With r2SCAN meta-GGA, we obtain for Cs6H2ClF3 [Cm] a heat of formation of -1.9 eV atom⁻¹.

With r2SCAN+D3(BJ), we obtain for Pt3Ti2S5Se5 [P3m1] a heat of formation of -0.8 eV atom⁻¹.

With BEEF-vdW, we obtain for SnAg2Cu3 [Amm2] (remark: doubtful: it includes the strain energy of another functional's geometry) a heat of formation of 0.1 eV atom⁻¹.

Calculations on Co5MoCr2 [Cmmm] with SOGGA yield a heat of formation of 0.1 eV atom⁻¹.

With AM05, we obtain for LiYBaSe3 [P21/m] (remark: doubtful: it includes the strain energy of another functional's geometry) a heat of formation of -1.8 eV atom⁻¹.

With AM05, we obtain for SnGeSSe [P2/m] (remark: doubtful: it includes the strain energy of another functional's geometry) a heat of formation of -0.3 eV atom⁻¹.

Calculations on Ta3Au3Zn3Al2Ga [P-1] with PET-OMat-S (machine-learned potential) yield a heat of formation of -0.2 eV atom⁻¹.

Calculations on Mg4RbPAs2 [P4/mmm] with GGA-PBEsol yield a heat of formation of -0.6 eV atom⁻¹.

Measurements on Cu2GeSe3 (Imm2) find a formation enthalpy of -174.5 kJ/mol, or -0.3014 eV/atom (298 K, EMF). Calculations on orthorhombic copper germanium selenide [Imm2] with PET-OMat-S (machine-learned potential) yield a heat of formation of -0.2 eV atom⁻¹.

With GGA-PBEsol, we obtain for Ga3Ni4In [R-3m] a heat of formation of -0.3 eV atom⁻¹.

Calculations on SrCa3Cu4 [P3m1] with HSE06 hybrid DFT (remark: doubtful: it includes the strain energy of another functional's geometry) yield a heat of formation of -0.1 eV atom⁻¹.

Calculations on Ni7AgCuSn3 [Imm2] with r2SCAN meta-GGA yield a heat of formation of 0.0 eV atom⁻¹.

With PET-OMat-S (machine-learned potential), we obtain for Na2BrI [P4/mmm] a heat of formation of -1.5 eV atom⁻¹.

With PET-OMat-S (machine-learned potential), we obtain for MoNi8 [I4/mmm] a heat of formation of -0.1 eV atom⁻¹.

Calculations on Mg2HgZnSeTe3 [P1] with r2SCAN meta-GGA yield a heat of formation of -0.8 eV atom⁻¹.

Experimentally, ZnWO4 (P2/c) has a formation enthalpy of -293 kcal/mol (298 K). Calculations on monoclinic zinc tungsten oxide with N12 yield a heat of formation of -1.9 eV atom⁻¹.